First-principles data

HSE06 on r2SCAN geometries predicts that ZnSe (F-43m) with 6.25% of the Se atoms replaced by N (1.4×10²¹ cm⁻³) (periodic neutral impurities, r2SCAN lattice of the undoped host, spin-orbit coupling neglected) (remark: not checked against measurements) has a root-mean-square matrix element for hole scattering by dopants, multiplied by the cell volume, at wavevector transfer 0.78 Å⁻¹ and 0.21 eV from the band edge of 14 eV Å³.
r²SCAN gives bulk GaSb (F-43m) in which 3.12% of the gallium sites are occupied by magnesium (impurity density 5.5×10²⁰ cm⁻³) (regular array of uncharged dopant atoms, r2SCAN+rVV10-optimized cell of the undoped host, spin-orbit effects omitted) (remark: not checked against measurements) a root-mean-square matrix element for hole scattering by dopants, multiplied by the cell volume, at wavevector transfer 0.52 Å⁻¹ and 0.30 eV from the band edge of 49 eV Å³.
r2SCAN on r2SCAN+rVV10 geometries gives γ-InSe (R3m) doped with Cd on 6.25% of the In sites (1.1×10²¹ cm⁻³) (layered bulk, q = 0 dopants in a periodic supercell, site adjacent to 3 Se and 1 In on the −z side of its layer, cell fixed at the host r2SCAN+rVV10 lattice, dopant site 3m, spin-orbit coupling not included) (remark: not checked against measurements; another form is close in energy, and other methods may prefer it) a root-mean-square matrix element for hole scattering by dopants, multiplied by the cell volume, at wavevector transfer 0.37 Å⁻¹ and 0.61 eV from the band edge of 170 eV Å³.
r²SCAN predicts that bulk InAs (F-43m) in which 3.12% of the indium sites are occupied by manganese (impurity density 5.6×10²⁰ cm⁻³) (regular array of uncharged dopant atoms, r2SCAN+rVV10-optimized cell of the undoped host, spin-orbit effects omitted) (remark: not checked against measurements) has a root-mean-square matrix element for hole scattering by dopants, multiplied by the cell volume, at wavevector transfer 0.52 Å⁻¹ and 0.24 eV from the band edge of 94 eV Å³.
HSE06 on r2SCAN geometries gives GaAlAs2 (P-4m2) with Be on 12.5% of the Ga sites (1.4×10²¹ cm⁻³) (ordered alloy, periodic array of neutral dopants, at the undoped r2SCAN lattice, no spin-orbit coupling) (remark: not checked against measurements) a root-mean-square matrix element for hole scattering by dopants, multiplied by the cell volume, at wavevector transfer 0.78 Å⁻¹ and 0.23 eV from the band edge of 17 eV Å³.
HSE06 on r2SCAN geometries predicts that bulk GaAs (F-43m) in which 3.12% of the gallium sites are occupied by mercury (impurity density 6.9×10²⁰ cm⁻³) (periodic neutral impurities, r2SCAN lattice of the undoped host, spin-orbit coupling neglected) (remark: not checked against measurements) has a root-mean-square matrix element for hole scattering by dopants, multiplied by the cell volume, at wavevector transfer 0.55 Å⁻¹ and 0.27 eV from the band edge of 110 eV Å³.
TASK on r2SCAN geometries gives beryllium-doped cubic BN (space group F-43m), 1.56% B-site substitution, 1.3×10²¹ cm⁻³ (periodic neutral impurities, r2SCAN lattice of the undoped host, spin-orbit coupling neglected) (remark: not checked against measurements) a root-mean-square matrix element for hole scattering by dopants, multiplied by the cell volume, at wavevector transfer 0.75 Å⁻¹ and 0.30 eV from the band edge of 13 eV Å³.